Calculated properties

* CdAs2 (cadmium arsenide) (space group I4_122, no. 98): DFT-PBEsol cell volume per atom 24.7 Å^3/atom
* MgHgZn2S4 (space group P-4m2): DFT-r2SCAN lowest optical-branch frequency at the BZ center (negative for an imaginary mode) 31.47 cm⁻¹